Simulation summary

At the r2SCAN+rVV10 level, K3Pu3SbS8 (R-3m) shows a magnetization M of 0.9 μB/atom. According to r2SCAN meta-GGA, Ba2InHfO6 (Fm-3m) has a magnetization M of 0.1 μB/atom. At the r2SCAN meta-GGA level, Ba12Zn5In (Immm) shows a magnetization M of 0.1 μB/atom. According to r2SCAN+U, piemontite (Ca2MnAl2Si3O12(OH)) has a magnetization M of 0.0 μB/atom.